low-density amorphous InGaZnO₄ (4.75 g/cm³), O atom (bonded to 2 In and 1 Zn at 1.94 to 2.11 Å), quenched structure 3, no defects by r²SCAN with semicore states (remark: such values missed their lab check; a learned potential made the glass; the sign means little, as η is near 1) → ¹⁷O quadrupolar coupling constant C_Q -5.10 MHz